Simulation summary

Calculations on Re on Zn's site in MgZnSe2 (space group P-4m2) (an ordered alloy) with r2SCAN+rVV10 (remark: the spin is unsure) yield a local moment on the Re atom (charge +2, in its PAW sphere) of 0.76 μB and a local moment on the Re atom (charge -1, in its PAW sphere) of 3.18 μB.